DFT results

Na3Y(CO3)3 in Ama2
functional: DFT-r2SCAN
mean Bader basin volume (Na): 8.1 Å³
mean Bader basin volume (Y): 12.0 Å³
mean Bader basin volume (C): 3.3 Å³
mean Bader basin volume (O): 15.1 Å³

Eu2BiInO7 in Imma
functional: DFT-r2SCAN
net moment: 1.1 μB per atom

SrAg2GeTe4 in I222
functional: r²SCAN+rVV10
states at Fermi level with spin-orbit coupling: 0.05 per eV per atom

ScMg2Ag in F-43m
functional: DFT-r2SCAN
interband ε2 (0.5 eV): 36
interband ε2 (0.75 eV): 59
interband ε2 (1 eV): 43
interband ε2 (1.25 eV): 29
interband ε2 (1.5 eV): 14
interband ε2 (2 eV): 12